Simulation summary

orthorhombic TiInO (Cmc2₁, no. 36) was studied in r2SCAN, where its magnetic moment per atom equals 0.00 Bohr magnetons per atom.

triclinic Pt₃Ca₆Ge₅P₁₀ (P1̄, no. 2) was studied in r2SCAN, where its magnetic moment per atom equals 0.00 Bohr magnetons per atom.